ScNbO₄ (Pnc2, #30), antimony dopant on a niobium site (SbNb), 1 of 8 replaced by r2SCAN meta-GGA → substitution energy 4.89 eV